First-principles data

With SevenNet-l3i5 (machine-learned potential), we obtain for RuCo [Cmmm] (remark: doubtful: it relaxed to a cell whose proportions differ from the given one's by over 8%) an enthalpy of formation of 0.22 eV/atom.

Calculations on a 2D slab of GST-124 (GeSb2Te4) with vdW-DF-cx yield an enthalpy of formation of -0.06 eV/atom.